Calculated properties

Compound & System & Functional & Remark & Result \\
\hline
bond-switching model of amorphous SiO2 at normal density & reaction Si-O + NH3 → Si-NH2 + H-O of one molecule with one Si-O bond, one bond chosen as representative, 1.62 Å long, coordination 4 O at the attacked Si and 2 Si at the leaving O, angle at that O 157° & r2SCAN on r2SCAN+rVV10 geometries & the same calculation in r2SCAN+rVV10 missed its lab check on reaction energies; the glass is a bond-switching model & overall reaction energy from the free gas molecule and guest-free glass to the product (negative if downhill) 1.52 eV \\
elementary step hfac* + H2O* → H(hfac)* + OH* over Ru(0001) & Hhfac: hexafluoroacetylacetone (enol), hfac: hexafluoroacetylacetonate & RPBE//rev-vdW-DF2 & not checked against measurements & ΔE of reaction with adsorbates at infinite separation 0.09 eV \\
bare Rh(111) & reaction Si2H6 → SiH3* + SiH3* (dissociative adsorption), 0.99 nm² cell & RPBE//r2SCAN+rVV10 & not checked against measurements; its electronic state is in doubt; other bonds change too; r2SCAN+rVV10's magnetism here may be an artefact & reaction energy ΔE, separated reactants → product -4.25 eV \\
reaction Ru(cyclo[CCHCHCHCH])(Cp)* → Ru(Cp)* + cyclo[CCHCHCHCH]* on Al-terminated RuAl(100) & - & rev-vdW-DF2 & this method puts whole depositions too far uphill & ΔE of reaction with adsorbates at infinite separation 0.02 eV \\
elementary step AlH(CH3)Cl* + * → AlH(CH3)* + Cl* on θ-CuAl2(001) with Al termination & - & optB88-vdW//rev-vdW-DF2 & this method puts whole depositions too far uphill & ΔE of reaction with adsorbates at infinite separation 0.06 eV \\
the reaction Al(Me-amd)(C2H5)2* → Al(C2H5)2* + Me-amd* on Al/Sc-terminated Al3Sc(111) & Me-amd: N,N'-dimethylacetamidinate & optB88-vdW//rev-vdW-DF2 & this method puts whole depositions too far uphill & ΔE of reaction with adsorbates at infinite separation -0.24 eV \\
amorphous HfO2 with 6.7 OH/nm² & reaction Hf(OtBu)4 → Hf(OtBu)3* + OtBu* (Hf(OtBu)4 = tetrakis(tert-butoxo)hafnium), surface cell area 2.39 nm² & ωB97M-V//r2SCAN+rVV10 & not checked against measurements; one patch of a glass that a learned potential made & reaction energy from the separated reactants to the adsorbed products, with the surface annealed -2.18 eV \\
the reaction AlF* + H* → Al* + HF* on Al-terminated γ-TiAl(110) & - & optB88-vdW//rev-vdW-DF2 & this method puts whole depositions too far uphill & ΔE of reaction with adsorbates at infinite separation 2.65 eV \\
*CH3CH(CH3)NC(CH3)N → *CH3C(CH3)NC(CH3)N + *H over Cu(111) & - & r2SCAN+rVV10//rev-vdW-DF2 & not checked against measurements & ΔE of reaction with adsorbates at infinite separation 0.44 eV \\
MoCl4* + H* → MoCl3* + HCl* on Si-terminated Mo3Si(110) & - & optB88-vdW//rev-vdW-DF2 & this method puts whole depositions too far uphill & ΔE of reaction with adsorbates at infinite separation 0.43 eV \\
reaction 2 NH* → NH2* + N* on N/Ti-terminated TiN(100) & - & optB88-vdW//rev-vdW-DF2 & not checked against measurements & ΔE of reaction with adsorbates at infinite separation 0.47 eV \\
WOCl4* + Si* → WOCl3* + SiCl* on Si-terminated tetragonal WSi2(112) & - & optB88-vdW//rev-vdW-DF2 & this method puts whole depositions too far uphill; the surface itself rearranges & ΔE of reaction with adsorbates at infinite separation -0.58 eV \\
mono-F-terminated Si(100)-(2×1) (one F bonded to each dimer atom) & etch step (*Si)2(*SiF)SiF → the surface without it + SiF2(g) (SiF2 leaving, with its neighbour's F), 1.18 nm² supercell & HSE06-D3(BJ)//r2SCAN+rVV10 & not checked against measurements & reaction energy with products at infinite separation, best site found 4.92 eV \\
the reaction OH* → H* + O* on Mo/N-terminated β-Mo2N(001) & - & r2SCAN+rVV10//rev-vdW-DF2 & not checked against measurements & ΔE of reaction with adsorbates at infinite separation -0.30 eV \\
reaction star-C4* → CCC* + C* on Ni-terminated δ-Ni2Si(100) (axes b < a < c) & star-C4: three bare carbon atoms around a fourth & r2SCAN+rVV10//rev-vdW-DF2 & not checked against measurements; the surface itself rearranges & ΔE of reaction with adsorbates at infinite separation -0.28 eV \\
amorphous Al2O3 with 7.2 OH/nm² & reaction EtOH → OEt* + H* (by O-H scission; EtOH = ethanol), surface cell area 1.11 nm² & ωB97M-V//r2SCAN+rVV10 & not checked against measurements; one patch of a glass that a learned potential made; the product is barely a minimum; the slab has a lower form & adsorbed-product state energy with respect to the isolated reactants -0.56 eV \\